First-principles data

Compound & Symmetry & Case & Method & Remark & Result & measured \\
\hline
ordered PbS$_{0.25}$Se$_{0.75}$ & P4/mmm & -3% uniaxial strain along [001] & hybrid DFT (HSE06) & - & calculated lowest direct bandgap 0.402 eV & - \\
Pd$_{4}$GeV & P-6m2 & - & DFT (PBEsol) & - & D(E) averaged from about 0.2 eV below to about 0.2 eV above E$_{F}$ 0.966 states/eV per atom; spin polarization P close to the Fermi level 38.33 %; max. atomic spin moment m$_{s}$ 1.423 Bohr magnetons & - \\
Ba2SnPbO6 & P4/mmm & - & MACE-MPA-0 (machine-learned potential) & - & VRH shear modulus G 65.28 GPa; aggregate Young's modulus Y (VRH) 164.3 GPa; C$_{11}$ 214.6 GPa; C$_{12}$ 66.41 GPa; C$_{13}$ 61.45 GPa; C$_{33}$ 212.2 GPa & - \\
Gd$_{3}$Ag$_{2}$Cd$_{6}$ & Im-3m & - & PBE+U & - & formation energy per atom -0.2 eV atom⁻¹ & - \\
LiCdAuSn & F-43m & - & r2SCAN+D3(BJ) & doubtful & avg. Fermi velocity v$_{F}$ 10.98 10⁵ m/s & - \\
In$_{3}$PAs$_{2}$ & P3m1 & - & PET-OMat-S (machine-learned potential) & - & VRH shear modulus G 27.68 GPa; aggregate Young's modulus Y (VRH) 70.36 GPa; C$_{11}$ 93.72 GPa; C$_{12}$ 32.41 GPa; C$_{13}$ 26.98 GPa; C$_{33}$ 101.1 GPa & - \\
Ta$_{5}$NbN$_{6}$ & Cm & +0.5% biaxial strain in the (010) plane & DFT (PBE) & - & volume per atom 12 Å³/atom & - \\
Zr2Ni2ZnGe & Amm2 & - & MACE-MPA-0 (machine-learned potential) & without LO-TO splitting & maximum zone-center phonon frequency (no LO-TO splitting) 267 cm-1 & - \\
Hf$_{2}$Ti$_{2}$C$_{3}$N & R-3m & -3% uniaxial strain along [0001] & DFT (PBE) & - & D(E) averaged from about 0.2 eV below to about 0.2 eV above E$_{F}$ 0.152 states/eV per atom; strain energy 14.30 meV atom⁻¹; uniaxial stress (tension positive) -13.43 GPa & - \\
InGa2AlO6 & Cm & - & DFT (PBEsol) & doubtful & harmonic mean of the directional hole effective masses 5.210 m_0 & - \\
ordered Sn$_{0.25}$Si$_{0.75}$C & P-43m & -2.4% uniaxial strain along [111] & DFT (PBEsol) & - & strain energy 9.182 meV atom⁻¹; uniaxial stress (tension positive) -10.55 GPa & - \\
GeBiSbTe4 & C2/m, No. 12 & -1% (010) biaxial strain & DFT-LDA & - & calculated band-gap energy 0.0 eV & unstrained GeBiSbTe4 (trigonal, R-3m): band gap 0.2 eV \\
InLiO & P4/mmm & - & DFT (PBEsol) & - & D(E) averaged from about 0.2 eV below to about 0.2 eV above E$_{F}$ 0.152 states/eV per atom; avg. Fermi velocity v$_{F}$ 7.792 10⁵ m/s & - \\
Ge$_{2}$Bi$_{2}$Te$_{5}$ & Cm & -1% biaxial strain in the (100) plane & DFT (PBE) & doubtful: the gap is so narrow that the bands may be inverted & CBM effective mass 0.17 m_0 & - \\
VF$_{2}$ & P4$_{2}$/mnm & +0.5% biaxial strain in the (001) plane & DFT (PBE) & without LO-TO splitting & maximum zone-center phonon frequency (no LO-TO splitting) 449 cm-1 & - \\
vacancy-ordered double perovskite Cs$_{2}$PbCl$_{6}$ & - & - & DFT (PBE) & without LO-TO splitting & maximum zone-center phonon frequency (no LO-TO splitting) 248 cm-1 & - \\
ordered Mg$_{0.5}$Cd$_{0.5}$SnO$_{3}$ & Cm & -1% uniaxial strain along [100] & DFT (r2SCAN) & doubtful & harmonic mean of the directional hole effective masses 4.580 m_0 & - \\
ScNbH2 & Pmmm & +2.4% uniaxial strain along [100], other dimensions held & DFT (PBEsol) & doubtful & avg. Fermi velocity v$_{F}$ 3.090 10⁵ m/s & - \\
GeSi$_{2}$O$_{6}$ & C222 & -0.8% uniaxial strain along [001] & PET-OMat-S (machine-learned potential) & - & strain energy 0.221 meV atom⁻¹; uniaxial stress (tension positive) -0.614 GPa & - \\
Zr$_{2}$TiGeO$_{8}$ & Cm & +2% biaxial strain in the (100) plane & DFT-LDA & - & CBM effective mass 1.40 m_0 & - \\
CrFeP$_{2}$ & P-3m1 & - & MACE-MPA-0 (machine-learned potential) & - & B$_{0}$ 147 GPa & - \\
Au$_{5}$Bi & R32 & +1.6% uniaxial strain along [1-100] & PBE+D3 & - & calculated band-gap energy 0.0 eV & - \\
CoRu & R-3m & on the lattice of CoFe & DFT (PBEsol) & doubtful & D(E) averaged from about 0.2 eV below to about 0.2 eV above E$_{F}$ 1.175 states/eV per atom & - \\
GaAsP$_{2}$ & - & two-dimensional (2D) nanosheet, -0.75% uniaxial strain along a shortest lattice vector & DFT (PBE) & - & a 3.666 angstrom; b 21.35 angstrom; average nearest-neighbor distance ⟨d$_{NN}$⟩ 2.344 angstrom; thickness between the outermost atoms 5.253 angstrom; shortest P nearest-neighbour distance 2.304 angstrom; longest center-to-vertex distance in the P coordination polyhedron 2.432 angstrom & - \\